Simulation summary

1. Ca3MgCu2 [P4/mmm], +0.5% biaxial strain in the (100) plane: r²SCAN electronic density of states near the Fermi level (within about 0.2 eV) 0.790 states/eV per atom
2. tetragonal FrNa₂AsS₄ [No. 121], biaxial ε_∥ = +0.75%, (100) plane: PBEsol strain-induced change in total energy 0.360 meV/atom, average in-plane stress (tensile positive) 0.276 GPa
3. tetragonal Cs₂MgSiTe₄ [No. 121]: PBEsol Debye temperature from elastic constants 134.0 K
4. monoclinic AuSb [No. 11]: PBEsol (remark: without LO-TO splitting) ω_max(Γ) 138 cm⁻¹